Q: What does RPA@r²SCAN give for NiAl4Sn [P4/mmm, #123]?
A: The ΔE_f is -0.18 eV atom⁻¹.

Q: What does PBEsol+SOC give for Y3FeZn2 [P4/mmm, #123]?
A: The DOS near E_F (about ±0.2 eV) is 1.146 states/eV per atom, the largest local spin magnetic moment μ_spin is 1.549 Bohr magnetons and the maximum absolute m_orb over all atomic sites is 0.064 Bohr magnetons.

Task: estimate the mBEEF result for K2CrH5 [P4/mmm, #123] (remark: doubtful: it includes the strain energy of another functional's geometry).
Answer: ΔE_f -0.26 eV atom⁻¹

Q: What does r²SCAN give for SrLa2Au [P4mm, #99]?
A: The cell volume per atom is 34.5 A^3/atom.

Q: What does M05 give for AlBN2 [Pmc2_1, #26] (at 4 GPa)?
A: The calculated VBM–CBM gap is 6.52 eV.

Q: What does MACE-MPA-0 (machine-learned potential) give for Sr3PdAs4 [Immm] (-1.2% biaxial strain in the (001) plane) (remark: without LO-TO splitting)?
A: The top zone-centre optical mode is 212 1/cm.

Q: What does SCAN+rVV10 give for FeBr4 [Cmmm, #65]?
A: The calculated VBM–CBM gap is 0.00 eV.

Q: What does PET-OMat-S (machine-learned potential) give for CuMo5 [Cmmm, #65] (same cell size and shape as TiMo5) (remark: without LO-TO splitting)?
A: The top zone-centre optical mode is 222 1/cm.

Q: What does HSE give for MgTaIrZn [F-43m, #216]?
A: The calculated VBM–CBM gap is 0.32 eV.

Task: estimate the optB88-vdW result for La3In2Si [P-3m1, #164] (remark: doubtful: it includes the strain energy of another functional's geometry).
Answer: ΔE_f -0.53 eV atom⁻¹

Q: What does r²SCAN give for Cd3Hg3Se2Te2S2 [Cm, #8]?
A: The volumetric mass density is 6.559 g/cc, the mean distance to the closest neighbouring atom is 2.632 angstrom, the unit cell dimension a is 16.22 angstrom, the unit cell dimension b is 4.405 angstrom, the c-axis length is 10.42 angstrom and the β (conventional cell) is 105.7 deg.

Q: What does r²SCAN give for SrMgSn3 [I-4m2, #119]?
A: The cell volume per atom is 29.8 A^3/atom.

Task: estimate the PET-MAD-S 1.6 (machine-learned potential) result for Cs4AuHCl2 [P2/m, #10] (uniaxial strain ∥ [010]: +1.5%, transverse dimensions constant).
Answer: strain energy 0.652 meV per atom and longitudinal stress in uniaxial tension (+) or compression (−) 0.297 GPa

Task: estimate the GGA-PBEsol result for WMoSiGe3 [Amm2, #38].
Answer: room-temperature resistivity 23.1 μΩ-cm

Q: What does r²SCAN give for NbMo7 [Cmmm, #65]?
A: The volumetric mass density is 9.989 g/cc, the mean distance to the closest neighbouring atom is 2.736 angstrom, the unit cell dimension a is 6.331 angstrom, the unit cell dimension b is 8.973 angstrom, the c-axis length is 4.475 angstrom and the Nb-site bond length averaged over the 8 nearest neighbours is 2.747 angstrom.

Q: What does rSCAN give for CoNi4Al5 [P4/mmm, #123]?
A: The ΔE_f is -0.65 eV atom⁻¹.